First-principles data

an antiparallel bilayer of ZrSe2 midway between AbC AcB and AbC BaC stacking, sites lettered from the bottom, anions in capitals, in an applied vertical field D/ε0, positive upward, atoms held fixed / rev-vdW-DF2 (remark: not checked against measurements) / ΔE vs. AbC AcB stacking at D/ε_0 = -2 V/nm 11.79 meV per unit cell / ΔE vs. AbC AcB stacking at D/ε_0 = -1 V/nm 12.49 meV per unit cell / ΔE vs. AbC AcB stacking at D/ε_0 = -0.4 V/nm 12.87 meV per unit cell / ΔE vs. AbC AcB stacking at D/ε_0 = 0 V/nm 13.12 meV per unit cell / ΔE vs. AbC AcB stacking at D/ε_0 = 0.4 V/nm 13.36 meV per unit cell / ΔE vs. AbC AcB stacking at D/ε_0 = 1 V/nm 13.70 meV per unit cell
180°-twisted PtSe2 bilayer shifted halfway from AbC AcB to AbC BaC stacking, stacking written from the bottom layer up, anion sites capitalized, field D/ε0 applied normal to the layers, positive toward the top, no relaxation in the field / rev-vdW-DF2 (remark: not checked against measurements) / ΔE vs. AbC AcB stacking at D/ε_0 = -2 V/nm 29.19 meV per unit cell / ΔE vs. AbC AcB stacking at D/ε_0 = -1 V/nm 29.84 meV per unit cell / ΔE vs. AbC AcB stacking at D/ε_0 = -0.4 V/nm 30.20 meV per unit cell / ΔE vs. AbC AcB stacking at D/ε_0 = 0 V/nm 30.43 meV per unit cell / ΔE vs. AbC AcB stacking at D/ε_0 = 0.4 V/nm 30.65 meV per unit cell / ΔE vs. AbC AcB stacking at D/ε_0 = 1 V/nm 30.96 meV per unit cell